Simulation summary

formula, symmetry, case, method, remark, result
VPd3, Pm-3m, "K substituting for V, 1 in 8", PBEsol, -, substitution energy E_sub 1.84 eV
(010)-oriented orthorhombic Ca2Ni surface, Pnma, 9.9 Å film, PBEsol, -, surface energy 0.81 J m-2
orthorhombic MgY2, Cmcm, -, SG4, -, electronic density of states near the Fermi level (within about 0.2 eV) 1.170 states/eV per atom
(110)-oriented tetragonal Mg3RhCu2 surface, P4/mmm, 11.1 Å film, v2-sregTM, -, calculated energy gap 0.00 eV
rhombohedral Ta5Ni8, R-3m, -, MACE-MPA-0 (machine-learned potential), -, atomic volume 13.6 Å^3/atom
AgBO2, C2/c, -, HSE06+D3, -, calculated energy gap 3.27 eV
(10-10)-oriented trigonal PdTl2F6 surface, P-3m1, 10.2 Å film, r2SCAN+SOC, -, electron affinity 5.01 eV
RuAl12, Im-3, -, r2SCAN, -, ΔHf -0.19 eV per atom
rhombohedral Ti2Cr2C3, R-3m, -, r2SCAN, -, calculated energy gap 0.00 eV
rhombohedral MgZn3S2Se2, R3m, "neutral v_S center (next to 1 Mg and 3 Zn), 32-atom cell", HSE06, -, calculated largest eigenvalue gap in the neighborhood of the Fermi level 2.782 eV; calculated HOMO-LUMO gap 2.782 eV
(110)-oriented tetragonal YZrZn2 surface, P4/mmm, 4.8 Å film, HISS, doubtful: it includes the strain energy of another functional's geometry, surface energy 1.55 J m-2
tetragonal Zr4NbZn5, P4/mmm, -, r2SCAN, -, ΔHf -0.24 eV per atom